Simulation summary

cubic rubidium sodium calcium fluoride (Rb2NaCaF6) in Fm-3m, under 12 GPa by AM05 (remark: without LO-TO splitting) => highest optical phonon frequency at Γ 563 cm^-1
orthorhombic Rb-In compound RbIn2 in Imma by DFT-HSE06 => K0 20 GPa